YGa₂ in P6/mmm, +1.2% biaxial strain in the (0001) plane | PET-OMAD-S (machine-learned potential) | strain-induced change in total energy 3.230 meV atom⁻¹ | mean in-plane stress (negative in compression) 2.012 GPa